First-principles data

ZrO2 on SiO2/Si(001), O atom (bonded to 1 Si at 1.60 Å and 2 Zr at 2.09 to 2.25 Å; 0.2 Å into the amorphous ZrO2 from the SiO2/ZrO2 interface nearest the channel's lower face) in a stack
functional: HSE06 ΔSCF
remark: atoms' shifts narrowly missed their lab check; one small model of the interface; includes this model's interface dipole
core-level O 1s binding-energy shift (relative to the mean line inside the amorphous SiO2 on the channel's upper face): -0.62 eV

amorphous In-Ga oxide (In:Ga = 1:1), O atom (bonded to 2 In and 1 Ga; 2.52 Å from the defect) at interstitial H (charge -1; as a hydroxyl; nearest metals Ga at 2.4 Å, Ga at 2.5 Å, Ga at 2.5 Å, Ga at 2.8 Å and In at 2.9 Å)
functional: DFT (r2SCAN)
remark: not checked against measurements; a learned potential made the glass; it may ionize in a larger cell; metals trap two of the electrons, and in HSE06 such forms are almost never as stable as charge +1; includes a lasting rearrangement of the glass; without the cell's charged background, about 0.2 eV higher per unit of positive charge; with the core hole its sign may differ
initial-state O 1s binding-energy shift (relative to its element's mean in the defect-free film): -0.39 eV
initial-state O 1s binding-energy shift (relative to the same atom without the defect): -0.40 eV

self-trapped holes (a peroxide at charge +2) in amorphous In-Ga oxide (In:Ga = 3:1), charge +2, as a peroxide ion, with O bonded to Ga at 1.88 Å, In at 2.22 Å, and O bonded to In at 2.26 Å, In at 2.29 Å
functional: DFT (r2SCAN)
remark: a learned potential made the glass
O-O bond length: 1.472 Å
highest harmonic wavenumber of the defect's atoms, with the host held: 889 cm-1
mean Bader charge of that O: -0.69 e

isolated neutral Cl–Sn diatomic system, lowest-energy state found, separate α and β spatial orbitals
functional: scalar-relativistic r²SCAN
expectation value of S² (1.2 Å apart): 0.76
expectation value of S² (1.3 Å apart): 0.76
expectation value of S² (1.4 Å apart): 0.76
expectation value of S² (1.5 Å apart): 0.76
expectation value of S² (1.6 Å apart): 0.76
expectation value of S² (1.8 Å apart): 0.76